| Formula | Symmetry | Theory | Formation energy [eV per atom] |
|---|---|---|---|
| In$_{4}$AuNi | P4/mmm | DFT-LDA | -0.23 |
| AuPt | R-3m | RPA@r2SCAN | 0.02 |